Computed values

According to r²SCAN on HSE06 geometries, interstitial Cu in α-Al2O3 (R-3c) (charge +2, spin 1/2, about Ci symmetry) has a summed spin population Σρ(Al) of 0.00 electrons, a summed spin population Σρ(Cu) of 0.63 electrons and a summed spin population Σρ(O) of 0.37 electrons. According to DD-PBE0 on HSE06 geometries, a missing N atom in AlN (charge -2, spin 1/2, about Cs symmetry) has a summed spin population Σρ(Al) of 0.72 electrons and a summed spin population Σρ(N) of 0.28 electrons.